Simulation summary

Q: What does r²SCAN give for the (110) surface of Ca2AgN [Cmcm] (10.4 Å film)?
A: The electron affinity (EA) is 2.47 eV.

Q: What does r²SCAN give for CaZnSbH(11-20) surface [R-3m] (6.5 Å film)?
A: The electron affinity (EA) is 3.42 eV.

Q: What does HISS give for the (11-20) surface of K2Pb2AsSb [P3m1] (6.6 Å film)?
A: The electron affinity (EA) is 2.98 eV.

Q: What does r2SCAN+D4 give for a freestanding sheet of InSiTe3 [P-31m] (2 layers)?
A: The electron affinity (EA) is 4.46 eV.